| compound | space group | functional | DOS near E<sub>F</sub> (about ±0.2 eV) [states/eV per atom] |
|---|---|---|---|
| NaO3 | P21 | optB88-vdW | 1.164 |